First-principles data

Q: What does r²SCAN give for hexagonal CuCNO (P6_3mc) (remark: doubtful)?
A: The hole eff. mass (directional harmonic avg.) is 2.156 m0.

Q: What does LDA give for orthorhombic SrTaNO2 (Ima2)?
A: The hole eff. mass (directional harmonic avg.) is 0.452 m0.

Task: estimate the GGA-PBEsol result for Mg3Hg2ZnS6 (P3m1).
Answer: hole eff. mass (directional harmonic avg.) 0.314 m0, Hill shear modulus 18.19 GPa, Hill-averaged Young's modulus 49.61 GPa, C11 89.47 GPa and C12 47.13 GPa

Q: What does GGA-PBEsol give for LiZrPtGa (F-43m)?
A: The hole eff. mass (directional harmonic avg.) is 0.686 m0, the Hill shear modulus is 69.89 GPa, the Hill-averaged Young's modulus is 180.2 GPa, the C11 is 194.7 GPa and the C12 is 116.8 GPa.

Q: What does GGA-PBEsol give for orthorhombic InGa3Al2N6 (C222)?
A: The hole eff. mass (directional harmonic avg.) is 0.426 m0, the Hill shear modulus is 95.65 GPa, the Hill-averaged Young's modulus is 244.2 GPa, the Voigt-Reuss-Hill Poisson ratio ν_VRH is 0.277 and the calculated Vickers hardness (empirical relation) is 14.44 GPa.

Q: What does r²SCAN+D3(BJ)-ATM+SOC give for CsMgAgS2 (Cmme) (remark: doubtful)?
A: The hole eff. mass (directional harmonic avg.) is 0.796 m0.

Q: What does r²SCAN+SOC give for trigonal Rb2SnH6 (P-3m1)?
A: The hole eff. mass (directional harmonic avg.) is 0.929 m0.

Task: estimate the LDA result for monoclinic SnGe3S8 (C2) (remark: doubtful: it relaxed to a cell whose proportions differ from the given one's by over 8%).
Answer: hole eff. mass (directional harmonic avg.) 0.545 m0, Hill shear modulus 15.67 GPa, Hill-averaged Young's modulus 39.19 GPa, max. Γ phonon freq. (computed cell) 404.9 cm^-1, GeS2–SnS2 mixing energy (I-42d endmembers as reference) 0.618 meV per atom and Voigt-Reuss-Hill Poisson ratio ν_VRH 0.250

Q: What does PBEsol+D3(BJ) give for monoclinic MgZn3Se4 (Pm)?
A: The hole eff. mass (directional harmonic avg.) is 0.318 m0.

Q: What does r²SCAN-L give for monoclinic B4N3P (Cm)?
A: The hole eff. mass (directional harmonic avg.) is 0.331 m0.

Task: estimate the TASK result for Li2PtO3 (C2/m) (remark: doubtful).
Answer: hole eff. mass (directional harmonic avg.) 2.162 m0

Task: estimate the SG4 result for trigonal SrCaNCl (P-3m1).
Answer: hole eff. mass (directional harmonic avg.) 3.892 m0, Hill shear modulus 34.02 GPa, Hill-averaged Young's modulus 84.99 GPa, C11 111.0 GPa and C12 35.52 GPa